Computed values

| Crystal | Method | Remark | Relative energy (fluorite-type polymorph taken as zero) [meV/atom] |
|---|---|---|---|
| tetragonal zirconium oxide | r2SCAN+rVV10 | - | -25.46 |
| tetragonal hafnium dioxide | PBEsol | doubtful: it includes the strain energy of another functional's geometry | -22.69 |